When Mg4AuGa (I422) is calculated with vdW-DF3-opt1, the average volume per atom is 19.9 A^3/atom. We ran revTPSS on CaLa2PtN (P4/mmm) (remark: doubtful: it includes the strain energy of another functional's geometry) and found that its ΔH_f is -0.78 eV per atom.